Simulation summary

| Crystal | Space group | System | Theory | Remark | Surface energy γ [J/m^2] | expt. |
|---|---|---|---|---|---|---|
| HgS (10-10) | P6_3mc, No. 186 | film thickness 11.0 Å | PET-OMAD-S (machine-learned potential) | - | 0.2 | - |
| Sc2OSeTe (11-20) | R3m, No. 160 | film thickness 5.5 Å | r2SCAN | doubtful: it includes the strain energy of another functional's geometry | 0.5 | - |
| In2GaAlSb4 | R3m | (11-20) surface, 11.4 Å film | MACE-MPA-0 (machine-learned potential) | - | 0.4 | - |
| C49 TiSi2 (0 0 1) | - | film thickness 3.6 Å | SevenNet-0 (machine-learned potential) | - | 1.7 | - |
| Mg2Au3 (0001) | P-3m1, No. 164 | film thickness 11.2 Å | LDA (VWN) | doubtful: it includes the strain energy of another functional's geometry | 0.8 | - |
| MoN (10-10) | P6_3/mmc, No. 194 | film thickness 12.3 Å | r2SCAN | doubtful: it includes the strain energy of another functional's geometry | 2.2 | - |
| FeB-type TiSi (0 0 1) | - | film thickness 7.5 Å | AM05 | doubtful: it includes the strain energy of another functional's geometry | 2.8 | - |
| FeCo (0 1 0) | P2_1/m, No. 11 | film thickness 5.9 Å | PBEsol | - | 2.7 | - |
| TaNbO5 | P21/m | (010) surface, 9.6 Å film | PBE | doubtful: it includes the strain energy of another functional's geometry | 0.7 | - |
| SnMgN2 (11-20) | R3m, No. 160 | film thickness 10.1 Å | PBE | doubtful: it includes the strain energy of another functional's geometry | 1.3 | - |
| fluorite-type SrF2 (1 1 0) | - | film thickness 8.2 Å | PET-MAD-S 1.6 (machine-learned potential) | - | 0.7 | SrF2 (fluorite, Fm-3m): surface energy = 0.42 J/m² (controlled cleavage) |
| TeSe (1 0 0) | C2, No. 5 | film thickness 22.3 Å | PBE | doubtful: it includes the strain energy of another functional's geometry | 0.6 | - |
| TaAsP (1 0 0) | C2/m, No. 12 | film thickness 16.1 Å | PBE | - | 1.6 | - |
| alpha-Ti | P63/mmc | (0001) surface, 11.5 Å film | PBEsol | - | 2.1 | Ti (P63/mmc): mean surface energy = 1.7 J/m² |
| rock-salt TiN (0 0 1) | - | film thickness 10.6 Å | LDA (VWN) | doubtful: it includes the strain energy of another functional's geometry | 1.8 | - |
| W3Fe (1 1 0) | Fm-3m, No. 225 | film thickness 6.5 Å | EAM (force field) | - | 2.5 | - |
| PtNi2 | P-3m1 | (10-11) surface, 10.7 Å film | PBEsol | - | 2.4 | - |
| tetragonal scheelite VBiO4 (0 0 1) | - | film thickness 11.6 Å | LDA+U | - | 0.7 | - |
| PdAg3 | I4/mmm | (100) surface, 6.2 Å film | PBE | - | 1.0 | - |
| HfVO4 | P21/c | (001) surface, 5.1 Å film | PBEsol | - | 1.1 | - |
| W2MoSi6 | C222 | (001) surface, 19.8 Å film | PBE | doubtful: it includes the strain energy of another functional's geometry | 2.0 | - |
| NbSb2 (0 1 0) | C2/m, No. 12 | film thickness 3.6 Å | r2SCAN | doubtful: it includes the strain energy of another functional's geometry | 1.1 | - |
| AlMg (0 0 1) | Fd-3m, No. 227 | film thickness 10.6 Å | LDA | doubtful: it includes the strain energy of another functional's geometry | 0.9 | - |
| InTiZrN (11-20) | P-6m2, No. 187 | film thickness 8.0 Å | SevenNet-0 (machine-learned potential) | - | 1.4 | - |